Calculated properties

Calculations on CuHg$_{2}$AlTe$_{4}$ [I$\bar{4}$2m] with Meep, on r2SCAN+rVV10 with the gap of HSE06 yield a wire-grid polarizer extinction ratio at 365 nm of 18.7 dB and a TM transmittance of the wire-grid polarizer at 365 nm of 71 %. Calculations on indium antimonide-I (gap: HSE06, wavelength: 365, period: 100, width: 30, height: 150) with an index that was given by hand (remark: with an index that was given by hand) yield a wire-grid polarizer extinction ratio at 365 nm of 40.5 dB, a TM transmittance of the wire-grid polarizer at 365 nm of 62 %, a 365 nm refractive index (RI) of the film of 3.50 and a film extinction coefficient at 365 nm of 2.29. With Meep, on r2SCAN, we obtain for Y$_{8}$ZrN$_{6}$ [R$\bar{3}$] a wire-grid polarizer extinction ratio at 365 nm of 7.6 dB and a TM transmittance of the wire-grid polarizer at 365 nm of 69 %. With Meep, on r2SCAN, we obtain for Pd$_{4}$Ge [P$\bar{1}$] a wire-grid polarizer extinction ratio at 365 nm of 22.5 dB and a TM transmittance of the wire-grid polarizer at 365 nm of 65 %. With Meep, on r2SCAN, we obtain for MnFe$_{2}$Co$_{3}$ [P4/mmm] a wire-grid polarizer extinction ratio at 365 nm of 37.0 dB and a TM transmittance of the wire-grid polarizer at 365 nm of 67 %. Calculations on ScPtGa [Pnma] with Meep, on r2SCAN yield a wire-grid polarizer extinction ratio at 365 nm of 29.6 dB and a TM transmittance of the wire-grid polarizer at 365 nm of 65 %. Calculations on Th$_{3}$Ni$_{3}$Sn$_{4}$ [I$\bar{4}$3d] with Meep, on r2SCAN yield a wire-grid polarizer extinction ratio at 365 nm of 31.4 dB and a TM transmittance of the wire-grid polarizer at 365 nm of 65 %. With Meep, on r2SCAN, we obtain for V$_{2}$Cu [P2$_{1}$/m] a wire-grid polarizer extinction ratio at 365 nm of 36.2 dB and a TM transmittance of the wire-grid polarizer at 365 nm of 67 %.